{"compound": "hexagonal FeNiSeTe", "space_group": "P-6m2", "system": "superlattice with 4/4 periodicity", "method": "PET-OMat-S (machine-learned potential)", "energy of formation [eV/atom]": -0.07}
{"compound": "orthorhombic Ca2PbSn5", "space_group": "Pmmm", "method": "PET-OMat-S (machine-learned potential)", "volume [Å³/atom]": 27.8}
{"compound": "hafnium diselenide", "system": "two-dimensional crystal, parallel-stacked bilayer, Se on top of Se", "method": "r²SCAN", "ionization energy [eV]": 5.79}
{"compound": "WSSe", "system": "sheet, two layers, turned 180°, Se over W", "method": "PBE+D3(BJ)", "lattice constant a [Å]": 3.216, "mean distance to the nearest neighbour [Å]": 2.454, "height between the outermost atoms [Å]": 9.510, "spacing of the two layers' centres [Å]": 6.246}
{"compound": "orthorhombic HfGeSi2O8", "space_group": "Imm2", "system": "superlattice with 1/1 periodicity", "method": "GGA-PBE", "remark": "doubtful: it includes the strain energy of another functional's geometry", "energy of formation [eV/atom]": -2.47}
{"compound": "indium monosulfide", "system": "two-dimensional crystal, parallel-stacked bilayer, S on top of S", "method": "PBE+D3(BJ)", "ionization energy [eV]": 6.20}
{"compound": "monoclinic RbAgY2F8", "space_group": "P2_1/m", "system": "superlattice with 2/2 periodicity", "method": "GGA-PBEsol", "theoretical band gap [eV]": 2.74}
{"compound": "InGaSSe", "system": "two-dimensional crystal, 2L, θ = 180°, S atop Ga", "method": "vdW-DF2", "remark": "doubtful", "electron affinity [eV]": 4.39}